## Rb3K3CaBr8 (R-3m)
r2SCAN+rVV10 shifted to the HSE06 gap results
photon energy at which the direct absorption coefficient reaches 1 μm⁻¹: 5.69 eV
theoretical E_onset − Eg: 0.02 eV
photon energy at which the direct absorption coefficient reaches 10 μm⁻¹: 6.44 eV
α_dir(589 nm): 0.00 per μm
theoretical maximum power conversion efficiency of a 0.5 μm thick solar cell from direct absorption: 0.0 %

## Ca4FeO5 (C2/m, no. 12)
r2SCAN+U shifted to the HSE06 gap results
photon energy at which the direct absorption coefficient reaches 1 μm⁻¹: 4.56 eV
theoretical E_onset − Eg: 1.11 eV
photon energy at which the direct absorption coefficient reaches 10 μm⁻¹: 5.22 eV
α_dir(589 nm): 0.00 per μm
theoretical maximum power conversion efficiency of a 0.5 μm thick solar cell from direct absorption: 0.0 %

## C6H6N4O3Pb (P21/c, no. 14)
r2SCAN+rVV10 shifted to the HSE06 gap results
photon energy at which the direct absorption coefficient reaches 1 μm⁻¹: 3.18 eV
theoretical E_onset − Eg: 0.05 eV
photon energy at which the direct absorption coefficient reaches 10 μm⁻¹: 4.52 eV
α_dir(589 nm): 0.00 per μm
theoretical maximum power conversion efficiency of a 0.5 μm thick solar cell from direct absorption: 2.3 %

## RbKPbBr4 (I4mm, no. 107)
r2SCAN+rVV10 shifted to the HSE06 gap results
photon energy at which the direct absorption coefficient reaches 1 μm⁻¹: 2.77 eV
theoretical E_onset − Eg: 0.00 eV
photon energy at which the direct absorption coefficient reaches 10 μm⁻¹: 3.29 eV
α_dir(589 nm): 0.00 per μm
theoretical maximum power conversion efficiency of a 0.5 μm thick solar cell from direct absorption: 7.6 %

## LaBi2TaO7 (Imma, no. 74)
r2SCAN shifted to the HSE06 gap results
photon energy at which the direct absorption coefficient reaches 1 μm⁻¹: 3.25 eV
theoretical E_onset − Eg: 0.40 eV
photon energy at which the direct absorption coefficient reaches 10 μm⁻¹: 4.00 eV
α_dir(589 nm): 0.00 per μm
theoretical maximum power conversion efficiency of a 0.5 μm thick solar cell from direct absorption: 2.7 %

## BaGe2O2N2 (Pbcn, no. 60)
r2SCAN shifted to the HSE06 gap results
photon energy at which the direct absorption coefficient reaches 1 μm⁻¹: 5.12 eV
theoretical E_onset − Eg: 0.30 eV
photon energy at which the direct absorption coefficient reaches 10 μm⁻¹: 5.72 eV
α_dir(589 nm): 0.00 per μm
theoretical maximum power conversion efficiency of a 0.5 μm thick solar cell from direct absorption: 0.0 %

## C12H14Cl2O5S (P-1, no. 2)
r2SCAN+rVV10 shifted to the HSE06 gap results
photon energy at which the direct absorption coefficient reaches 1 μm⁻¹: 3.13 eV
theoretical E_onset − Eg: 0.01 eV
photon energy at which the direct absorption coefficient reaches 10 μm⁻¹: 3.18 eV
α_dir(589 nm): 0.00 per μm
theoretical maximum power conversion efficiency of a 0.5 μm thick solar cell from direct absorption: 2.6 %

## C15H12N4 (P-1, no. 2)
r2SCAN+rVV10 shifted to the HSE06 gap results
photon energy at which the direct absorption coefficient reaches 1 μm⁻¹: 4.62 eV
theoretical E_onset − Eg: 0.13 eV
photon energy at which the direct absorption coefficient reaches 10 μm⁻¹: 4.86 eV
α_dir(589 nm): 0.00 per μm
theoretical maximum power conversion efficiency of a 0.5 μm thick solar cell from direct absorption: 0.0 %

## C8H8Cl2N4 (P-1)
r2SCAN+rVV10 shifted to the HSE06 gap results
photon energy at which the direct absorption coefficient reaches 1 μm⁻¹: 4.11 eV
theoretical E_onset − Eg: 0.00 eV
photon energy at which the direct absorption coefficient reaches 10 μm⁻¹: 4.18 eV
α_dir(589 nm): 0.00 per μm
theoretical maximum power conversion efficiency of a 0.5 μm thick solar cell from direct absorption: 0.0 %

## yttrium molybdate (Pba2, no. 32)
r2SCAN shifted to the HSE06 gap results
photon energy at which the direct absorption coefficient reaches 1 μm⁻¹: 5.19 eV
theoretical E_onset − Eg: 0.15 eV
photon energy at which the direct absorption coefficient reaches 10 μm⁻¹: 5.57 eV
α_dir(589 nm): 0.00 per μm
theoretical maximum power conversion efficiency of a 0.5 μm thick solar cell from direct absorption: 0.0 %

## C12H2F8N2 (P21/c, no. 14)
r2SCAN+rVV10 shifted to the HSE06 gap results
photon energy at which the direct absorption coefficient reaches 1 μm⁻¹: 2.92 eV
theoretical E_onset − Eg: 0.11 eV
photon energy at which the direct absorption coefficient reaches 10 μm⁻¹: 3.16 eV
α_dir(589 nm): 0.00 per μm
theoretical maximum power conversion efficiency of a 0.5 μm thick solar cell from direct absorption: 5.5 %

## CsAcTiO4 (P21/m, no. 11)
r2SCAN shifted to the HSE06 gap results
photon energy at which the direct absorption coefficient reaches 1 μm⁻¹: 5.94 eV
theoretical E_onset − Eg: 0.37 eV
photon energy at which the direct absorption coefficient reaches 10 μm⁻¹: 6.16 eV
α_dir(589 nm): 0.00 per μm
theoretical maximum power conversion efficiency of a 0.5 μm thick solar cell from direct absorption: 0.0 %

## Ba2CdTeO6 (R-3)
r2SCAN shifted to the HSE06 gap results
photon energy at which the direct absorption coefficient reaches 1 μm⁻¹: 3.57 eV
theoretical E_onset − Eg: 0.65 eV
photon energy at which the direct absorption coefficient reaches 10 μm⁻¹: 5.00 eV
α_dir(589 nm): 0.00 per μm
theoretical maximum power conversion efficiency of a 0.5 μm thick solar cell from direct absorption: 1.4 %

## Si2Se3S (Cm)
r2SCAN+rVV10 shifted to the HSE06 gap results
photon energy at which the direct absorption coefficient reaches 1 μm⁻¹: 3.63 eV
theoretical E_onset − Eg: 0.73 eV
photon energy at which the direct absorption coefficient reaches 10 μm⁻¹: 4.17 eV
α_dir(589 nm): 0.00 per μm
theoretical maximum power conversion efficiency of a 0.5 μm thick solar cell from direct absorption: 0.9 %

## BiV3O9 (C2221, no. 20)
r2SCAN shifted to the HSE06 gap results
photon energy at which the direct absorption coefficient reaches 1 μm⁻¹: 4.09 eV
theoretical E_onset − Eg: 0.09 eV
photon energy at which the direct absorption coefficient reaches 10 μm⁻¹: 4.41 eV
α_dir(589 nm): 0.00 per μm
theoretical maximum power conversion efficiency of a 0.5 μm thick solar cell from direct absorption: 0.0 %

## C19H12BrN (P-1, no. 2)
r2SCAN+rVV10 shifted to the HSE06 gap results
photon energy at which the direct absorption coefficient reaches 1 μm⁻¹: 3.39 eV
theoretical E_onset − Eg: 0.03 eV
photon energy at which the direct absorption coefficient reaches 10 μm⁻¹: 3.41 eV
α_dir(589 nm): 0.00 per μm
theoretical maximum power conversion efficiency of a 0.5 μm thick solar cell from direct absorption: 1.7 %

## K4Pa3UN8 (R-3m)
r2SCAN shifted to the HSE06 gap results
photon energy at which the direct absorption coefficient reaches 1 μm⁻¹: 3.12 eV
theoretical E_onset − Eg: 0.06 eV
photon energy at which the direct absorption coefficient reaches 10 μm⁻¹: 4.78 eV
α_dir(589 nm): 0.00 per μm
theoretical maximum power conversion efficiency of a 0.5 μm thick solar cell from direct absorption: 2.8 %

## NaCo2F5 (Cmcm)
r2SCAN+U shifted to the HSE06 gap results
photon energy at which the direct absorption coefficient reaches 1 μm⁻¹: 5.09 eV
theoretical E_onset − Eg: 0.04 eV
photon energy at which the direct absorption coefficient reaches 10 μm⁻¹: 7.05 eV
α_dir(589 nm): 0.00 per μm
theoretical maximum power conversion efficiency of a 0.5 μm thick solar cell from direct absorption: 0.0 %

## C3H6BiN9O (P21/c, no. 14)
r2SCAN+rVV10 shifted to the HSE06 gap results
photon energy at which the direct absorption coefficient reaches 1 μm⁻¹: 3.75 eV
theoretical E_onset − Eg: 0.13 eV
photon energy at which the direct absorption coefficient reaches 10 μm⁻¹: 4.18 eV
α_dir(589 nm): 0.00 per μm
theoretical maximum power conversion efficiency of a 0.5 μm thick solar cell from direct absorption: 0.4 %

## K2Mg3S4 (P2/c, no. 13)
r2SCAN+rVV10 shifted to the HSE06 gap results
photon energy at which the direct absorption coefficient reaches 1 μm⁻¹: 4.39 eV
theoretical E_onset − Eg: 0.17 eV
photon energy at which the direct absorption coefficient reaches 10 μm⁻¹: 5.13 eV
α_dir(589 nm): 0.00 per μm
theoretical maximum power conversion efficiency of a 0.5 μm thick solar cell from direct absorption: 0.0 %

## CuGaGeS4 (I-4, no. 82)
r2SCAN shifted to the HSE06 gap results
photon energy at which the direct absorption coefficient reaches 1 μm⁻¹: 2.79 eV
theoretical E_onset − Eg: 0.03 eV
photon energy at which the direct absorption coefficient reaches 10 μm⁻¹: 3.14 eV
α_dir(589 nm): 0.00 per μm
theoretical maximum power conversion efficiency of a 0.5 μm thick solar cell from direct absorption: 7.1 %

## Cs3Pb2I2Cl5 (I4/mmm, no. 139)
r2SCAN+rVV10 shifted to the HSE06 gap results
photon energy at which the direct absorption coefficient reaches 1 μm⁻¹: 2.98 eV
theoretical E_onset − Eg: 0.01 eV
photon energy at which the direct absorption coefficient reaches 10 μm⁻¹: 3.67 eV
α_dir(589 nm): 0.00 per μm
theoretical maximum power conversion efficiency of a 0.5 μm thick solar cell from direct absorption: 4.7 %

## Zn2BeWN4 (Pmn21, no. 31)
r2SCAN shifted to the HSE06 gap results
photon energy at which the direct absorption coefficient reaches 1 μm⁻¹: 4.13 eV
theoretical E_onset − Eg: 0.18 eV
photon energy at which the direct absorption coefficient reaches 10 μm⁻¹: 4.24 eV
α_dir(589 nm): 0.00 per μm
theoretical maximum power conversion efficiency of a 0.5 μm thick solar cell from direct absorption: 0.0 %

## K4GeSiSe6 (P1, no. 1)
r2SCAN+rVV10 shifted to the HSE06 gap results
photon energy at which the direct absorption coefficient reaches 1 μm⁻¹: 2.99 eV
theoretical E_onset − Eg: 0.22 eV
photon energy at which the direct absorption coefficient reaches 10 μm⁻¹: 4.05 eV
α_dir(589 nm): 0.00 per μm
theoretical maximum power conversion efficiency of a 0.5 μm thick solar cell from direct absorption: 4.9 %

## C2Br2F4 (P21/c)
r2SCAN+rVV10 shifted to the HSE06 gap results
photon energy at which the direct absorption coefficient reaches 1 μm⁻¹: 5.92 eV
theoretical E_onset − Eg: 0.13 eV
photon energy at which the direct absorption coefficient reaches 10 μm⁻¹: 6.07 eV
α_dir(589 nm): 0.00 per μm
theoretical maximum power conversion efficiency of a 0.5 μm thick solar cell from direct absorption: 0.0 %

## Li3MnFeO6 (C2, no. 5)
r2SCAN+U shifted to the HSE06 gap results
photon energy at which the direct absorption coefficient reaches 1 μm⁻¹: 2.96 eV
theoretical E_onset − Eg: 0.26 eV
photon energy at which the direct absorption coefficient reaches 10 μm⁻¹: 3.04 eV
α_dir(589 nm): 0.00 per μm
theoretical maximum power conversion efficiency of a 0.5 μm thick solar cell from direct absorption: 4.6 %

## C4H8N2O2S (P-1, no. 2)
r2SCAN+rVV10 shifted to the HSE06 gap results
photon energy at which the direct absorption coefficient reaches 1 μm⁻¹: 3.51 eV
theoretical E_onset − Eg: 0.05 eV
photon energy at which the direct absorption coefficient reaches 10 μm⁻¹: 3.54 eV
α_dir(589 nm): 0.00 per μm
theoretical maximum power conversion efficiency of a 0.5 μm thick solar cell from direct absorption: 1.2 %

## Sr2GdNbO6 (P21/c)
r2SCAN shifted to the HSE06 gap results
photon energy at which the direct absorption coefficient reaches 1 μm⁻¹: 4.91 eV
theoretical E_onset − Eg: 0.19 eV
photon energy at which the direct absorption coefficient reaches 10 μm⁻¹: 5.34 eV
α_dir(589 nm): 0.00 per μm
theoretical maximum power conversion efficiency of a 0.5 μm thick solar cell from direct absorption: 0.0 %

## Ba2PaO3N (Immm, no. 71)
r2SCAN shifted to the HSE06 gap results
photon energy at which the direct absorption coefficient reaches 1 μm⁻¹: 3.79 eV
theoretical E_onset − Eg: 0.85 eV
photon energy at which the direct absorption coefficient reaches 10 μm⁻¹: 4.77 eV
α_dir(589 nm): 0.00 per μm
theoretical maximum power conversion efficiency of a 0.5 μm thick solar cell from direct absorption: 0.3 %

## Na3ReO5 (P3121, no. 152)
r2SCAN shifted to the HSE06 gap results
photon energy at which the direct absorption coefficient reaches 1 μm⁻¹: 4.05 eV
theoretical E_onset − Eg: 0.04 eV
photon energy at which the direct absorption coefficient reaches 10 μm⁻¹: 4.65 eV
α_dir(589 nm): 0.00 per μm
theoretical maximum power conversion efficiency of a 0.5 μm thick solar cell from direct absorption: 0.0 %

## BaEu2Si3O10 (P21/m)
r2SCAN shifted to the HSE06 gap results
photon energy at which the direct absorption coefficient reaches 1 μm⁻¹: 3.39 eV
theoretical E_onset − Eg: 0.01 eV
photon energy at which the direct absorption coefficient reaches 10 μm⁻¹: 3.67 eV
α_dir(589 nm): 0.00 per μm
theoretical maximum power conversion efficiency of a 0.5 μm thick solar cell from direct absorption: 1.7 %

## Na3AgH4 (Pmn21, no. 31)
r2SCAN shifted to the HSE06 gap results
photon energy at which the direct absorption coefficient reaches 1 μm⁻¹: 3.96 eV
theoretical E_onset − Eg: 0.42 eV
photon energy at which the direct absorption coefficient reaches 10 μm⁻¹: 4.15 eV
α_dir(589 nm): 0.00 per μm
theoretical maximum power conversion efficiency of a 0.5 μm thick solar cell from direct absorption: 0.2 %